Task: estimate the r2SCANh result for Sr4Ti3O10 (I4/mmm).
Answer: formation energy -3.44 eV per atom

Q: What does r2SCAN give for the (100) face of Ta2Co6B (#225)?
A: The surface energy is 2.89 J/m².

Task: estimate the HSE06 result for Cu2InAlS4 (I-4).
Answer: theoretical least direct gap 2.08 eV and theoretical band gap with spin-orbit coupling 2.06 eV

Task: estimate the r2SCAN result for TbMn4Al8 (#139).
Answer: bulk modulus 96 GPa

Q: What does Meep, on r2SCAN give for MoCo3 (P-6m2)?
A: The contrast of the mask's dense lines is 92.1 % and the mask's difference in best focus between two pitches is 11.8 nm.

Task: estimate the r2SCAN+rVV10 result for the (001) surface of TaNbB (Cmcm).
Answer: surface energy 3.32 J/m²

Task: estimate the r2SCAN result for the (221) surface of YCo3Ni2 (Cmmm).
Answer: surface energy 2.02 J/m²

Q: What does r2SCAN give for CdSiN2 (#122)?
A: The bulk modulus is 193 GPa.